{"formula": "Cu3Al", "sg": "Pmmn", "case": "isolated [001] nanowire with a diameter of 0.49 nm, made, 7-atom periodic unit of composition Al2Cu5, a shorter than b, T = 300 K, axial transport", "xc": "RPBE on rescaled r2SCAN geometries", "remark": "not checked against measurements; partly reconstructed from the ideal cut; run without spin, though it may be magnetic", "ballistic Landauer conductance at μ − E_F = -0.2 eV [G₀]": 1.91, "ballistic Landauer conductance at μ − E_F = -0.1 eV [G₀]": 1.53, "ballistic Landauer conductance at μ − E_F = +0.1 eV [G₀]": 3.42, "ballistic Landauer conductance at μ − E_F = +0.2 eV [G₀]": 3.02}
{"formula": "PdSi", "sg": "Pnma", "case": "isolated [010] nanowire with a diameter of 0.99 nm, made, wire stoichiometry Pd9Si9, 18 atoms in the 1D unit cell, temperature 300 K, axial current flow", "xc": "RPBE on rescaled r2SCAN geometries", "remark": "not checked against measurements", "ballistic conductance G_b [G₀]": 4.64, "Sharvin conductance per unit area [×10¹⁵ S/m²]": 0.455, "ballistic conductance per area normalized to the bulk value": 0.937, "σ/σ_bulk in the constant relaxation time approximation with τ = τ_bulk": 0.631}
{"formula": "Al3Zr", "sg": "I4/mmm", "case": "free-standing 0.81 nm diameter [100] nanowire, D023 structure, 12 atoms per repeat, as Al9Zr3, 300 K, current along the wire", "xc": "r2SCAN", "remark": "not checked against measurements; magnetic here, unlike the bulk, perhaps spuriously; functionals differ widely on its moments; its moments gain little, and may vanish with more k-points", "ballistic conductance G_b [G₀]": 3.55, "Sharvin conductance per unit area [×10¹⁵ S/m²]": 0.533, "ballistic conductance per area normalized to the bulk value": 1.22, "σ/σ_bulk in the constant relaxation time approximation with τ = τ_bulk": 0.468, "relative contribution of the majority spin channel to the total ballistic conductance [%]": 31}